Computed values

Crystal, Case, Method, Remark, Result
unsaturated bond on Si coordinated by two Si atoms and one O atom close to where the HfO₂/SiO₂ film meets the Si(001) surface (model 2), "0.6 Å into the Si from interface 1, the upper (001) face of Si against SiO2", HSE06 hybrid DFT, one site in one model; this method missed its lab check, isotropic Si-29 hyperfine coupling of the atom with the most spin (charge state 0) -429.7 MHz
the gas-phase dissociative ionization e⁻ + Ru(CO)4(OH2) → Ru(CO)3(OH2) + CO⁺ + 2 e⁻, -, r2SCAN-D4//ωB97X-D3(BJ), not checked against measurements, thermochemical threshold energy at 0 K 15.07 eV